copper(I) tetrathiophosphate (Cu<sub>3</sub>PS<sub>4</sub>) [#215]; r²SCAN; magnetic moment per atom 0.00 μ_B/atom